Computed values

Compound, System, Functional, Volume [Å³/atom]
layered LiNiO₂, "biaxial ε_∥ = +0.8%, (0001) plane", DFT (PBEsol), 8